| Compound | System | Functional | Remark | Vacuum level of the positively polarized surface relative to the negatively polarized surface [eV] |
|---|---|---|---|---|
| Pca2_1 Hf₀.₅Zr₀.₅O₂ (101) slab in vacuum (6 cation layers) | polar axis c, Hf and Zr in alternate planes, 1×2 cell, with 1 × (O²⁻ added on the positive face and O²⁻ taken off on the negative face) per 74 Å² cell | HSE06 on r²SCAN+rVV10 geometries | not checked against measurements | 0.39 |
| a free-standing (101) film of 6 cation layers cut from polar orthorhombic (Pmn21) HfO2 | indexed on a 3.4 × 5.1 × 3.8 Å cell, with 2 H2O taken up on each face per 26 Å² cell, faces named by its polarization as cut | r²SCAN on r²SCAN+rVV10 geometries | not checked against measurements; the film left that phase as it relaxed, and what it became depends on the search; sensitive to the arrangement of H | 0.10 |